DFT results

We ran r2SCAN meta-GGA on Ba$_{2}$CaZr$_{3}$O$_{9}$ in P$\bar{3}$m1, no. 164 (remark: doubtful) and found that its reciprocal of the direction-averaged inverse hole effective mass is 1.281 m0.